V_Al–O_N defect pair at the 180° domain wall on the (101̄0) plane of wurtzite AlN, zigzag polarity-inversion boundary IDB*, defect charge -2, crystal coordinates (0.333, 0.667, 0) and (0.333, 0.667, -0.5) on the nonpolar parent's axes, one defect per 93 Å² of interface by PBEsol on r2SCAN+rVV10 geometries (remark: not checked against measurements; the defect partly reverses its neighbours; uncorrected for its images' field, which can attract the wall) → E_bind (defect–wall, positive when attractive) 0.132 eV, absolute energy difference between the two domains 0.831 eV
substitutional Hf on the Ga site at the 180° domain wall lying in the (213̄0) plane of wurtzite GaN, kinked IDB*, kink spacing 2½ cells, migrating by kink motion, charge state +1, one defect per 87 Å² of wall by HSE06 on r2SCAN+rVV10 geometries (remark: not checked against measurements; uncorrected for its images' field, which can attract the wall) → E_bind (defect–wall, positive when attractive) 0.115 eV, absolute energy difference between the two domains 0.000 eV
La in place of Hf paired with a vacancy of O at the 180° domain wall on (010) in polar orthorhombic (Pca21) HfO2, with the tetragonal pattern reversed and the polar layers in register, which is locally Pbca, charge +1, defect at (0, 0, 0) and (-0.25, -0.25, -0.25) of the non-polar parent's cell, 3-fold O site, one defect per 53 Å² of wall by LDA on r2SCAN+rVV10 geometries (remark: not checked against measurements; the defect changes its form as the wall passes; a layer can be half reversed, so the wall's places are only nominal; uncorrected for its images' field, which can attract the wall) → E_bind (defect–wall, positive when attractive) -0.019 eV
nitrogen vacancy point defect sitting on the 180° wall between polar domains, wall plane (101̄0), in AlN with the wurtzite (B4) structure, defect of charge +1 at the zigzag IDB*, one per 94 Å² of wall, crystal biaxially strained by +4% in the basal plane by LDA on r2SCAN+rVV10 geometries (remark: not checked against measurements; uncorrected for its images' field, which can attract the wall) → E_bind (defect–wall, positive when attractive) 0.144 eV, absolute energy difference between the two domains 0.000 eV
V_O at the 180° domain wall parallel to (010) in the polar orthorhombic Pca2₁ phase of HfO₂, with the tetragonal pattern kept and the polar layers in register, at -1% biaxial strain across the polar axis, charge +2, defect at (0.25, 0.75, 0.25) of the non-polar parent's cell, 3-fold O site, one defect per 53 Å² of wall by r2SCAN on r2SCAN+rVV10 geometries (remark: not checked against measurements; the wall slides freely from some places; the wall is held partway through a step, so it depends on the defects' spacing; uncorrected for its images' field, which can attract the wall) → E_bind (defect–wall, positive when attractive) 0.571 eV
C dopant on the Hf site at the 180° (010) domain wall in orthorhombic Pca2_1 Hf₀.₅Zr₀.₅O₂, wall: locally Pbca with tetragonal pattern reversed and polar layers in register, cation order: alternating planes along c, charge: 0, defect position: (0, 0, 0) in nonpolar parent cell, wall area per defect: 53 Å² by r2SCAN+rVV10 (remark: not checked against measurements; the two domains differ here, though by symmetry they shouldn't) → E_bind (defect–wall, positive when attractive) -0.005 eV, absolute energy difference between the two domains 0.355 eV
substitutional Zr on the Al site at the 180° domain wall lying in the (101̄0) plane of wurtzite AlN, IDB*-type inversion domain wall (zigzag), defect in the +1 charge state, areal defect density 1/93 Å⁻² by r2SCAN on r2SCAN+rVV10 geometries (remark: not checked against measurements; uncorrected for its images' field, which can attract the wall) → E_bind (defect–wall, positive when attractive) 0.017 eV, absolute energy difference between the two domains 0.000 eV
Sr dopant on the Hf site at the 180° (010) domain wall in orthorhombic Pca2_1 HfO₂, DW type: locally Pbca with tetragonal pattern inverted and no polar-layer offset, charge: -2, defect position in nonpolar parent cell: (0, 0, 0), DW area per defect: 53 Å² by r2SCAN+rVV10 (remark: not checked against measurements; uncorrected for its images' field, which can attract the wall) → E_bind (defect–wall, positive when attractive) 0.105 eV, absolute energy difference between the two domains 0.000 eV
Si dopant on the Hf site at the 180° (010) domain wall in orthorhombic Pca2_1 HfO₂, with the tetragonal pattern reversed and the polar layers in register, which is locally Pbca, at +1% biaxial strain across the polar axis, charge 0, defect at (0, 0, 0) of the non-polar parent's cell, one defect per 53 Å² of wall by HSE06 on r2SCAN+rVV10 geometries (remark: not checked against measurements) → E_bind (defect–wall, positive when attractive) -0.005 eV, absolute energy difference between the two domains 0.000 eV
wurtzite AlN with a pair of Sc atoms on Al sites at the 180° domain wall on (112̄0), armchair IDB, pair at (0.333, 0.667, 0) and (-0.333, 0.333, -0.5) of nonpolar parent cell, total charge 0, DW area 107 Å²/pair by r2SCAN on r2SCAN+rVV10 geometries (remark: not checked against measurements) → E_bind (defect–wall, positive when attractive) 0.103 eV, absolute energy difference between the two domains 0.000 eV
substitutional Hf on the Al site at the 180° domain wall lying in the (213̄0) plane of wurtzite AlN, kinked IDB*, kink spacing 2½ cells, migrating by kink motion, charge state +1, one defect per 82 Å² of wall by HSE06 on r2SCAN+rVV10 geometries (remark: not checked against measurements; uncorrected for its images' field, which can attract the wall) → E_bind (defect–wall, positive when attractive) 0.041 eV, absolute energy difference between the two domains 0.000 eV
Gd dopant on the Hf site at the 180° (100) domain wall in orthorhombic Pca2_1 HfO₂, wall without tetragonal-mode reversal or polar-layer shift, one q = -1 defect per 51 Å² of wall, located at (0.5, 0, 0.5) in the non-polar parent cell by HSE06 on r2SCAN+rVV10 geometries (remark: not checked against measurements; the fixed cell favours places midway through a step; uncorrected for its images' field, which can attract the wall) → E_bind (defect–wall, positive when attractive) 0.049 eV
wurtzite ZnO with a pair of Mg atoms on Zn sites at the 180° domain wall on (213̄0), IDB*-type boundary kinked every 2½ cells, advancing by displacement of its kinks, defect in the 0 charge state occupying (0.333, 0.667, 0) and (-0.333, 0.333, -0.5) of the non-polar parent structure's cell, 89 Å² of wall per defect by HSE06 on r2SCAN+rVV10 geometries (remark: not checked against measurements) → E_bind (defect–wall, positive when attractive) 0.021 eV, absolute energy difference between the two domains 0.001 eV
Fe in place of Ti paired with a vacancy of O at the head-to-tail 90° domain wall on (101) in tetragonal PbTiO3, charge +1, defect at (0.5, 0.5, 0.5) and (0.5, 0.5, 1) of the non-polar parent's cell, one defect per 89 Å² of wall by LDA on r2SCAN+rVV10 geometries (remark: not checked against measurements; the periodic cell distorts the wall's potential step; uncorrected for its images' field, which can attract the wall) → E_bind (defect–wall, positive when attractive) 0.097 eV, absolute energy difference between the two domains 0.559 eV
Zr substituting for Hf at a (011)-oriented head-to-tail 90° domain wall in ferroelectric orthorhombic Hf₀.₅Zr₀.₅O₂ (Pca21), a twin that exchanges b and c, by the operation (a,c,b), cations ordered in planes that alternate along a, charge 0, defect at (0, 0, 0) of the non-polar parent's cell, one defect per 75 Å² of wall by r2SCAN on r2SCAN+rVV10 geometries (remark: not checked against measurements) → E_bind (defect–wall, positive when attractive) 0.002 eV, absolute energy difference between the two domains 0.000 eV
Al dopant on the Hf site at the 180° (010) domain wall in orthorhombic Pca2_1 Hf₀.₅Zr₀.₅O₂, with the tetragonal pattern reversed and the polar layers in register, which is locally Pbca, cations ordered in planes that alternate along c, at +1% biaxial strain across the polar axis, charge -1, defect at (0, 0, 0) of the non-polar parent's cell, one defect per 53 Å² of wall by r2SCAN+rVV10 (remark: not checked against measurements; uncorrected for its images' field, which can attract the wall) → E_bind (defect–wall, positive when attractive) 0.001 eV, absolute energy difference between the two domains 0.000 eV
substitutional K on the Pb site at the 180° domain wall lying in the (100) plane of tetragonal PbTiO₃, SrTiO₃-clamped a and b axes, net charge -1 on the defect, crystal coordinates (0, 0, 0) in the non-polar parent cell, defect density on the wall 1 per 65 Å² by HSE06 on r2SCAN+rVV10 geometries (remark: not checked against measurements; uncorrected for its images' field, which can attract the wall) → E_bind (defect–wall, positive when attractive) 0.193 eV, absolute energy difference between the two domains 0.001 eV
Sc in place of Ga paired with O in place of N at the 180° domain wall on (10-10) in wurtzite GaN, the zigzag inversion boundary IDB*, charge +1, defect at (0.333, 0.667, 0) and (-0.333, 0.333, 0) of the non-polar parent's cell, one defect per 99 Å² of wall by r2SCAN on r2SCAN+rVV10 geometries (remark: not checked against measurements; uncorrected for its images' field, which can attract the wall) → E_bind (defect–wall, positive when attractive) 0.274 eV, absolute energy difference between the two domains 0.000 eV
substitutional Y on the Al site at the 180° domain wall lying in the (101̄0) plane of wurtzite AlN, IDB*-type inversion domain wall (zigzag), defect in the 0 charge state, areal defect density 1/185 Å⁻² by r2SCAN on r2SCAN+rVV10 geometries (remark: not checked against measurements) → E_bind (defect–wall, positive when attractive) 0.076 eV, absolute energy difference between the two domains 0.000 eV
polar orthorhombic Pca2₁ HfO₂ with Y on an Hf site paired with a vacant O site at the 180° domain wall on (100), for a complex in the +1 charge state at (0.5, 0, 0.5) and (0.25, -0.25, 0.25) of the nonpolar parent cell, one per 51 Å² of wall, 3-fold oxygen site, tetragonal distortion unreversed, polar layers in registry by r2SCAN+rVV10 (remark: not checked against measurements; the wall slides freely from some places; the fixed cell favours places midway through a step; uncorrected for its images' field, which can attract the wall) → E_bind (defect–wall, positive when attractive) 0.586 eV
a vacancy of Pb paired with a vacancy of O at the 180° domain wall on (100) in tetragonal PbTiO3, with a and b clamped to SrTiO3, charge 0, defect at (0, 0, 0) and (-0.5, 0, -0.5) of the non-polar parent's cell, one defect per 65 Å² of wall by PBEsol on r2SCAN+rVV10 geometries (remark: not checked against measurements) → E_bind (defect–wall, positive when attractive) 0.238 eV, absolute energy difference between the two domains 0.401 eV
Mo in place of Nb at the 180° domain wall on (11-20) in R3c LiNbO3, the Y wall, charge +1, defect at (0.5, 0.5, 0.5) of the non-polar parent's rhombohedral cell, one defect per 82 Å² of wall by r2SCAN+rVV10 (remark: not checked against measurements; uncorrected for its images' field, which can attract the wall) → E_bind (defect–wall, positive when attractive) 0.027 eV, absolute energy difference between the two domains 0.001 eV
substitutional Fe on the Al site at the 180° domain wall lying in the (101̄0) plane of wurtzite AlN, IDB*-type inversion domain wall (zigzag), defect in the 0 charge state, areal defect density 1/93 Å⁻² by r2SCAN on r2SCAN+rVV10 geometries (remark: not checked against measurements) → E_bind (defect–wall, positive when attractive) 0.021 eV, absolute energy difference between the two domains 0.000 eV
polar orthorhombic Pca2₁ Hf₀.₅Zr₀.₅O₂ with Y on an Hf site paired with a vacant O site at the 180° domain wall on (010), tetragonal distortion pattern retained, polar layers in registry, alternating cation planes along [001], q = +1, defect pair at fractional coordinates (0, 0, 0) and (0.25, -0.25, 0.25) of the nonpolar parent, 3-coordinate O site, 53 Å² of wall per pair by PBEsol on r2SCAN+rVV10 geometries (remark: not checked against measurements; the wall slides freely from some places; the wall is held partway through a step, so it depends on the defects' spacing; uncorrected for its images' field, which can attract the wall) → E_bind (defect–wall, positive when attractive) 0.449 eV
substitutional Gd on the Al site at the 180° domain wall lying in the (101̄0) plane of wurtzite AlN, IDB*-type inversion domain wall (zigzag), defect in the 0 charge state, areal defect density 1/93 Å⁻² by PBEsol on r2SCAN+rVV10 geometries (remark: not checked against measurements) → E_bind (defect–wall, positive when attractive) 0.027 eV, absolute energy difference between the two domains 0.000 eV
Ce in place of Hf at the 180° domain wall on (010) in polar orthorhombic (Pca21) Hf0.5Zr0.5O2, with the tetragonal pattern reversed and the polar layers in register, which is locally Pbca, cations ordered in planes that alternate along c, charge 0, defect at (0, 0, 0) of the non-polar parent's cell, one defect per 53 Å² of wall by r2SCAN+rVV10 (remark: not checked against measurements) → E_bind (defect–wall, positive when attractive) 0.018 eV, absolute energy difference between the two domains 0.000 eV
Si dopant on the Zr site at the 180° (100) domain wall in orthorhombic Pca2_1 ZrO₂, wall without tetragonal-mode reversal or polar-layer shift, one q = 0 defect per 51 Å² of wall, located at (0, 0, 0) in the non-polar parent cell by PBEsol on r2SCAN+rVV10 geometries (remark: not checked against measurements; the defect partly reverses its neighbours; the two domains differ here, though by symmetry they shouldn't; the wall slides freely from some places; the fixed cell favours places midway through a step) → E_bind (defect–wall, positive when attractive) 0.376 eV
N dopant on the O site at the 180° (010) domain wall in orthorhombic Pca2_1 Hf₀.₅Zr₀.₅O₂, with the tetragonal pattern reversed and the polar layers in register, which is locally Pbca, cations ordered in planes that alternate along c, charge -1, defect at (0.25, 0.25, 0.25) of the non-polar parent's cell, 4-fold O site, one defect per 53 Å² of wall by HSE06 on r2SCAN+rVV10 geometries (remark: not checked against measurements; uncorrected for its images' field, which can attract the wall) → E_bind (defect–wall, positive when attractive) 0.023 eV, absolute energy difference between the two domains 0.008 eV
Ta-for-Nb substitution at a (112̄0)-plane 180° domain wall in the R3c phase of LiNbO₃, Y domain wall, defect in charge state 0 at fractional (0.5, 0.5, 0.5) of the non-polar rhombohedral parent cell, 82 Å² of wall area per defect by PBEsol on r2SCAN+rVV10 geometries (remark: not checked against measurements) → E_bind (defect–wall, positive when attractive) 0.036 eV, absolute energy difference between the two domains 0.001 eV
Mg in place of Al at the 180° domain wall on (10-10) in wurtzite AlN, the zigzag inversion boundary IDB*, charge -1, one defect per 93 Å² of wall by HSE06 on r2SCAN+rVV10 geometries (remark: not checked against measurements; uncorrected for its images' field, which can attract the wall) → E_bind (defect–wall, positive when attractive) 0.083 eV, absolute energy difference between the two domains 0.000 eV
proton bound to O at the 180° domain wall on (11-20) in R3c LiTaO3, Y domain wall, defect in charge state +1 at fractional (0.625, 0.875, 0.25) of the non-polar rhombohedral parent cell, 81 Å² of wall area per defect by LDA on r2SCAN+rVV10 geometries (remark: not checked against measurements; the defect changes its form as the wall passes; uncorrected for its images' field, which can attract the wall) → E_bind (defect–wall, positive when attractive) 0.094 eV, absolute energy difference between the two domains 0.017 eV
Hi⁺ bonded to O at the 180° domain boundary on the (100) plane in polar Pca2₁ HfO₂, 3-coordinate O site, defect at (0.25, 0.75, 0.25) of the nonpolar prototype cell, charge state +1, one per 51 Å² of a wall that preserves the tetragonal pattern and polar-layer registry by r2SCAN on r2SCAN+rVV10 geometries (remark: not checked against measurements; the fixed cell favours places midway through a step; uncorrected for its images' field, which can attract the wall) → E_bind (defect–wall, positive when attractive) 0.003 eV